Q: What does BEEF-vdW give for the (11-20) surface of SrCaZn2Si2 (P-3m1) (4.2 Å film) (remark: doubtful: it includes the strain energy of another functional's geometry)?
A: The surface energy γ is 0.96 J/m2.

Q: What does HISS+SOC give for the (001) surface plane of LuMoO4Cl (P-1) (13.0 Å thick)?
A: The electron affinity is 5.25 eV.

Task: estimate the rSCAN result for Zr2B (C2/m).
Answer: electronic density of states near the Fermi level (within about 0.4 eV) 0.690 states/eV per atom

Task: estimate the r2SCAN meta-GGA result for the (100) surface plane of RbKSc2As2O (I4mm) (4.3 Å thick).
Answer: surface energy γ 0.71 J/m2

Task: estimate the r²SCAN+rVV10 result for neutral In_Ga (site 1 of 2) in InGaAlSb3 (Pm) (relative to the pure elements, supercell of 48 atoms).
Answer: formation energy -0.04 eV

Q: What does HSE06+D3(BJ) give for As_Te (site 1 of 2) in Hf5S2Se6Te2 (P3m1) (1/6 substitution)?
A: The electronic density of states near the Fermi level (within about 0.4 eV) is 0.081 states/eV per atom.

Task: estimate the r2SCAN meta-GGA result for the (110) surface plane of V4CrMn (P4/mmm) (4.1 Å thick).
Answer: surface energy γ 3.11 J/m2

Task: estimate the r2SCAN meta-GGA result for neutral Ni_Fe in La2FeNiGe4 (Amm2) (32-site supercell).
Answer: electronic density of states near the Fermi level (within about 0.4 eV) 0.477 states/eV per atom, near-EF spin polarization -15.23 %, net magnetic moment of the simulation cell (spin only) 7.642 μ_B and largest local magnetic moment (spin contribution) 2.640 μ_B

Q: What does r²SCAN+D3(BJ)+SOC give for the (100) surface plane of Pt8Sn (I4/mmm) (8.4 Å thick)?
A: The work function is 5.20 eV.

Q: What does HSE06 hybrid DFT give for neutral v_Zn in K2ZnF4 (I4/mmm) (35-site supercell)?
A: The calculated widest gap in the density of states around EF is 6.524 eV, the calculated electronic gap between occupied and empty levels is 0.000 eV, the net magnetic moment of the simulation cell (spin only) is 2 μ_B and the largest local magnetic moment (spin contribution) is 0.162 μ_B.

Q: What does r2SCAN meta-GGA give for NbVMnSe4 (P1)?
A: The largest local magnetic moment (spin contribution) is 4.310 μ_B.

Task: estimate the TM result for the (111) surface plane of Cs2PoI6 (Fm-3m) (13.5 Å thick).
Answer: surface energy γ 0.09 J/m2

Task: estimate the DFT (PBEsol) result for Ti6Pt7Al16 (Fm-3m).
Answer: electronic density of states near the Fermi level (within about 0.4 eV) 0.341 states/eV per atom

Task: estimate the HSE06 hybrid DFT result for 1T-PtS2.
Answer: calculated widest gap in the density of states around EF 1.210 eV and calculated electronic gap between occupied and empty levels 1.210 eV
In experiments on PtS2 (P-3m1), the band gap is 0.95 eV.

Task: estimate the r2SCAN meta-GGA result for neutral Ar_i in CdI3 (C2) (32-site supercell).
Answer: calculated widest gap in the density of states around EF 2.119 eV and calculated electronic gap between occupied and empty levels 2.119 eV

Task: estimate the DD-RSH-CAM result for a neutral N vacancy (3-fold site) in AlB4N5 (I-4) (30-atom cell) (remark: doubtful).
Answer: calculated widest gap in the density of states around EF 2.381 eV

Task: estimate the DSH result for Al2S2ClBr (Cm).
Answer: calculated widest gap in the density of states around EF 5.889 eV and calculated electronic gap between occupied and empty levels 5.889 eV

Q: What does r2SCAN meta-GGA give for the (010) surface of HfAu5 (Cmmm) (18.1 Å film)?
A: The mean distance to the closest neighbouring atom is 2.831 angstrom, the z_max − z_min of the slab's atomic positions is 16.14 angstrom and the shortest interatomic distance is 2.797 angstrom.

Task: estimate the MS0 result for the (11-20) surface plane of HfTeH2 (R3m) (8.9 Å thick).
Answer: electron affinity 3.83 eV

Task: estimate the r2SCAN meta-GGA result for the (100) surface plane of Hf2TiGa2 (P4/mbm) (3.5 Å thick).
Answer: magnetic moment 0.65 Bohr magnetons per atom

Task: estimate the DFT (PBEsol) result for O_F (site 1 of 3) in CuZnF5 (C2/c) (1/20 substitution) (remark: not the ground state).
Answer: electronic density of states near the Fermi level (within about 0.4 eV) 0.364 states/eV per atom, near-EF spin polarization -1.99 %, net magnetic moment of the simulation cell (spin only) 5.009 μ_B and largest local magnetic moment (spin contribution) 0.782 μ_B

Task: estimate the GAM result for the (100) surface plane of NiZrGeAs (P4/nmm) (7.4 Å thick).
Answer: electronic density of states near the Fermi level (within about 0.2 eV) 0.790 states/eV per atom

Task: estimate the HSE06 hybrid DFT result for KAlSe2 (C2/c).
Answer: mean atomic volume 31.0 A^3/atom

Task: estimate the r²SCAN+SOC result for the (100) surface plane of BaZrIr (P4/nmm) (7.0 Å thick).
Answer: work function 2.82 eV